Compound; Symmetry; System; Theory; Remark; Result
NaMoO2; R-3m; -; GGA-PBEsol; -; "DOS near EF (about ±0.2 eV) 0.265 states/eV per atom; Fermi-surface average of vF 6.204 10⁵ m/s; isotropic shear modulus μ (Hill approximation) 94.18 GPa; isotropic Young's modulus in the Voigt–Reuss–Hill (VRH) scheme 238.0 GPa; elastic constant C11 329.4 GPa; elastic constant C12 110.0 GPa"
V3Mo; Immm; -; GGA-PBEsol; -; "DOS near EF (about ±0.2 eV) 1.276 states/eV per atom; Fermi-surface average of vF 3.424 10⁵ m/s; isotropic shear modulus μ (Hill approximation) 42.99 GPa; isotropic Young's modulus in the Voigt–Reuss–Hill (VRH) scheme 121.0 GPa; ħω_p (directional average) 6.299 eV; direction-averaged ρλ 5.438 10⁻¹⁶ Ω m²"
RhV2C; P63/mmc; -; HSE06 hybrid DFT; -; DOS near EF (about ±0.2 eV) 0.515 states/eV per atom
Y4FeRuNi2; I4/mmm; -2.25% biaxial strain in the (110) plane; r2SCAN meta-GGA; -; "DOS near EF (about ±0.2 eV) 0.382 states/eV per atom; E_strained − E_unstrained 12.61 meV/atom; average in-plane stress (tensile positive) -4.869 GPa"
aluminum diboride; P6/mmm; -; r2SCAN meta-GGA; -; DOS near EF (about ±0.2 eV) 0.116 states/eV per atom
Sn4O5; I4/m; -; GGA-PBEsol; -; DOS near EF (about ±0.2 eV) 0.379 states/eV per atom
Mn3CoFe2; P2/m; -; DFT-LDA; "not the ground state; doubtful"; DOS near EF (about ±0.2 eV) 1.405 states/eV per atom
WNbCrN3; P3m1; -; r2SCAN+rVV10; "not the ground state; doubtful"; DOS near EF (about ±0.2 eV) 0.607 states/eV per atom
In2Rh4NbTa3; Amm2; +1.6% biaxial strain in the (010) plane, other dimensions held; r2SCAN+rVV10; -; DOS near EF (about ±0.2 eV) 0.709 states/eV per atom
AlNi2Ta; Fm-3m; on the lattice of TaNi2Ga; GGA-PBEsol; -; "DOS near EF (about ±0.2 eV) 0.574 states/eV per atom; Fermi-surface average of vF 3.524 10⁵ m/s; largest single-site spin moment (m_max) 0.000 μB"
GaZr2; I4/mmm; -; N12; -; "DOS near EF (about ±0.2 eV) 0.939 states/eV per atom; Fermi-surface average of vF 3.450 10⁵ m/s"
PtIr5; Cmmm; +1% biaxial strain in the (001) plane; HSE12s; -; "DOS near EF (about ±0.2 eV) 0.806 states/eV per atom; E_strained − E_unstrained 5.538 meV/atom; average in-plane stress (tensile positive) 6.201 GPa"
Zn3MoTi2; P4/mmm; -; v2-sregTM; -; DOS near EF (about ±0.2 eV) 0.824 states/eV per atom
dimolybdenum carbide; P-3m1; -; r2SCAN meta-GGA; -; "DOS near EF (about ±0.2 eV) 0.479 states/eV per atom; Fermi-surface average of vF 6.343 10⁵ m/s"
Sn3Ge2C; I-4m2; +2% uniaxial strain along [001]; revTPSS; -; DOS near EF (about ±0.2 eV) 0.166 states/eV per atom
Cu4As; I4/m; +1.2% uniaxial strain along [110]; r2SCAN+D3(BJ); -; "DOS near EF (about ±0.2 eV) 0.283 states/eV per atom; E_strained − E_unstrained 0.576 meV/atom; uniaxial normal stress (compression negative) 1.166 GPa"
MoVZr2; Fm-3m; -; BEEF-vdW; not the ground state; "DOS near EF (about ±0.2 eV) 1.177 states/eV per atom; Fermi-surface average of vF 3.833 10⁵ m/s; spin polarisation near the Fermi level -4.67 %; isotropic shear modulus μ (Hill approximation) 39.37 GPa; isotropic Young's modulus in the Voigt–Reuss–Hill (VRH) scheme 106.9 GPa; elastic constant C11 188.3 GPa"
Hf2SSe2Te; P3m1; -; LDA (VWN); -; DOS near EF (about ±0.2 eV) 0.211 states/eV per atom
Ta2NbN3; Amm2; -; OFR2; -; DOS near EF (about ±0.2 eV) 0.042 states/eV per atom
AuRu2Ti3; P4/mmm; -; N12; -; DOS near EF (about ±0.2 eV) 0.831 states/eV per atom
Zn2AuLaGe; Imm2; -; HSE06 hybrid DFT; -; DOS near EF (about ±0.2 eV) 0.298 states/eV per atom
Ca2Co3Cu; R-3m; on the lattice of Ca2Co3Au; GGA-PBEsol; -; "DOS near EF (about ±0.2 eV) 0.792 states/eV per atom; spin polarisation near the Fermi level -50.19 %; largest single-site spin moment (m_max) 1.383 μB"
Zn2NiSi; I4/mmm; -; GGA-PBEsol; -; "DOS near EF (about ±0.2 eV) 0.387 states/eV per atom; Fermi-surface average of vF 7.012 10⁵ m/s; isotropic shear modulus μ (Hill approximation) 38.78 GPa; isotropic Young's modulus in the Voigt–Reuss–Hill (VRH) scheme 106.5 GPa; elastic constant C11 204.1 GPa; elastic constant C12 126.1 GPa"
W2V; I4/mmm; -; HSE06 hybrid DFT; -; "DOS near EF (about ±0.2 eV) 0.390 states/eV per atom; Fermi-surface average of vF 7.607 10⁵ m/s"